Computed values

Task: estimate the DFT (r2SCAN) result for Sr₂Fe₂OS₂Cl₂ (I4/mmm, tetragonal) (under uniaxial strain of +1% in the [001] direction).
Answer: density of states within about 0.2 eV of the Fermi energy 0.318 states/eV per atom, spin polarisation near the Fermi level -99.90 %, largest single-site spin moment (m_max) 3.503 μB, strain energy per atom 0.516 meV atom⁻¹ and σ_uniaxial (tensile > 0) 0.842 GPa

Task: estimate the DFT (LDA) result for BAl₂P₂As (P3m1, trigonal).
Answer: cell volume per atom 17.9 A^3/atom